DFT results

Mg2PCl (R3m, No. 160) | PBE+D3(BJ) | lowest optical phonon at the zone centre (negative if imaginary): 69.83 cm⁻¹
nickel disilicide (Fm-3m, No. 225) | PBEsol (remark: without LO-TO splitting) | top optical phonon: 335 cm⁻¹
Ta2SrLi2S7 (I4/mmm, No. 139) | LDA (remark: doubtful: the average over energy may be far from the value at the Fermi level itself, and can even change the other way) | density of states within about 0.4 eV of the Fermi level: 0.175 states/eV per atom
NiZrGe2 (Pmc21, No. 26) | PBEsol | lattice constant a: 3.045 Å | lattice constant b: 6.794 Å | lattice constant c: 6.207 Å | density: 7.634 g/cm³ | mean distance to the nearest neighbour: 2.481 Å